First-principles data

Compound, System, Functional, Remark, Result
dimerized Si₀.₅Ge₀.₅(100)-(2×1) with all dimer atoms singly capped by hydrogen, "etch step (*Ge)(*GeH)(*Si)SiH + H2O(g) → (*Ge)(*GeH)SiH(OH) + *SiH (H2O breaking the Si-Si back bond), Si site, nearest neighbors before the step: H 1.49 Å, Si 2.36 Å, Ge 2.40 Å, Ge 2.45 Å, bond broken: 2.36 Å, cell area: 1.22 nm²", transition-state theory on HSE06-D3(BJ)//r2SCAN+rVV10 with a ωB97M-V cluster correction, r2SCAN+rVV10 missed its lab check on barriers; one random arrangement of the alloy, log10 of the reaction rate per free site in s⁻¹ from the gas phase at 1 Torr and 25 °C -21.1; log10 of the reaction rate per free site in s⁻¹ from the gas phase at 1 Torr and 250 °C -11.1; log10 of the reaction rate per free site in s⁻¹ from the gas phase at 1 Torr and 600 °C -5.6; base-10 logarithm of the first-order rate constant in s⁻¹ for reaction of the adsorbed reactant at 25 °C -15.6; base-10 logarithm of the first-order rate constant in s⁻¹ for reaction of the adsorbed reactant at 250 °C -4.2
α-cristobalite SiO₂(101) with a single-silanol density of 4.9 × 10^14 cm⁻², "etch step (*O)SiF3 + HCl(g) → *OH + SiClF3(g) (HCl breaking the last Si-O back bond; once the site has reacted with 2 HF), periodic surface cell, 1.63 nm² in area", transition-state theory on HSE06-D3(BJ)//r2SCAN+rVV10, r2SCAN+rVV10 missed its lab check on barriers, log10 of the reaction rate per free site (s⁻¹) from the gas at 1 Torr and 25 °C -15.0; log10 of the reaction rate per free site (s⁻¹) from the gas at 1 Torr and 250 °C -7.8; log10 of the reaction rate per free site (s⁻¹) from the gas at 1 Torr and 600 °C -3.8; log10 of the first-order rate constant in s⁻¹ for reaction of the adsorbed reactant at 25 °C -13.0; log10 of the first-order rate constant in s⁻¹ for reaction of the adsorbed reactant at 250 °C -2.4; log10 of the first-order rate constant in s⁻¹ for reaction of the adsorbed reactant at 600 °C 3.2
Ge(110)-H surface, "reaction SnCl2(g) + H* → SnHCl2* (insertion in a surface bond) at a surface Ge atom, slab model with a 1.36 nm² lateral cell", transition-state theory on rev-vdW-DF2//r2SCAN+rVV10, not checked against measurements, "log10 of the reaction rate per free site in s⁻¹ from the gas at 1 Torr and 300 °C -6.8; log10 of the reaction rate per free site in s⁻¹ from the gas at 1 Torr and 400 °C -5.5; log10 of the reaction rate per free site in s⁻¹ from the gas at 1 Torr and 500 °C -4.6; log₁₀ of the first-order rate constant for reaction from the adsorbed state, in s⁻¹, at 300 °C 0.0; log₁₀ of the first-order rate constant for reaction from the adsorbed state, in s⁻¹, at 400 °C 1.8; log₁₀ of the first-order rate constant for reaction from the adsorbed state, in s⁻¹, at 500 °C 3.2"
"Si(100)-(2×1), with one H on each dimer atom", "etch step (*Si)2(*SiH)SiH + NH3(g) → (*Si)(*SiH)SiH(NH2) + *SiH (NH3 breaking the Si-Si back bond), 1.18 nm² cell", transition-state theory on ωB97M-V//r2SCAN+rVV10, r2SCAN+rVV10 missed its lab check on barriers; a higher saddle may lie on the way, log10 of the reaction rate per free site (s⁻¹) from the gas at 1 Torr and 25 °C -19.4; log10 of the reaction rate per free site (s⁻¹) from the gas at 1 Torr and 250 °C -10.1; log10 of the reaction rate per free site (s⁻¹) from the gas at 1 Torr and 600 °C -5.0; log10 of the first-order rate constant in s⁻¹ for reaction of the adsorbed reactant at 25 °C -14.4; log10 of the first-order rate constant in s⁻¹ for reaction of the adsorbed reactant at 250 °C -3.4; log10 of the first-order rate constant in s⁻¹ for reaction of the adsorbed reactant at 600 °C 2.5
otherwise H-passivated 4H-SiC(11-20), "reaction H(g) + Cl* → HCl(g) (abstraction by a radical) at a surface Si atom, co-adsorbed H on an adjacent C, slab supercell with 1.07 nm² surface area per side", transition-state theory on r2SCAN+rVV10, this method missed its lab check on barriers, log10 of the reaction rate per free site in s⁻¹ from the gas at 1 Torr and 1100 °C 3.9; log10 of the reaction rate per free site in s⁻¹ from the gas at 1 Torr and 1350 °C 4.2; log10 of the reaction rate per free site in s⁻¹ from the gas at 1 Torr and 1600 °C 4.4
amorphous Si₃N₄ surface bearing 4.3 fluorine atoms and 4.3 NH groups per square nanometer, "etch step (*N)2SiF2 + HF(g) → (*N)SiF3 + *NH (HF breaking the Si-N back bond; once the site has reacted with 1 HF), at the Si atom initially bonded to two F (1.58, 1.58 Å) and two N (1.72, 1.74 Å), 1.72 Å bond cleaved, 1.16 nm² surface cell", transition-state theory on r2SCAN+rVV10, "this method missed its lab check on barriers; its edge-sharing tetrahedra may be unusually reactive; one patch of a glass that a learned potential made; one site of one small amorphous model; the surface is metastable, as it has a lower form", log10 of the reaction rate per free site in s⁻¹ from the gas phase at 1 Torr and 25 °C -7.4; log10 of the reaction rate per free site in s⁻¹ from the gas phase at 1 Torr and 250 °C -3.2; log10 of the reaction rate per free site in s⁻¹ from the gas phase at 1 Torr and 600 °C -0.8; base-10 logarithm of the first-order rate constant in s⁻¹ for reaction of the adsorbed reactant at 25 °C -4.6; base-10 logarithm of the first-order rate constant in s⁻¹ for reaction of the adsorbed reactant at 250 °C 2.5; base-10 logarithm of the first-order rate constant in s⁻¹ for reaction of the adsorbed reactant at 600 °C 6.3
(01-12)-oriented InF₃ surface, "ligand transfer F* + SiCl4 → Cl* + SiFCl3, which hands Cl to a top In atom (originally bonded to 6 F), periodic surface cell, 1.17 nm² in area", transition-state theory on rev-vdW-DF2//r2SCAN+rVV10, r2SCAN+rVV10 missed its lab check on barriers, log10 of the reaction rate per free site (s⁻¹) from the gas at 1 Torr and 150 °C 0.4; log10 of the reaction rate per free site (s⁻¹) from the gas at 1 Torr and 250 °C 0.6; log10 of the reaction rate per free site (s⁻¹) from the gas at 1 Torr and 350 °C 0.7; log10 of the first-order rate constant in s⁻¹ for reaction of the adsorbed reactant at 150 °C 8.1; log10 of the first-order rate constant in s⁻¹ for reaction of the adsorbed reactant at 250 °C 8.9; log10 of the first-order rate constant in s⁻¹ for reaction of the adsorbed reactant at 350 °C 9.4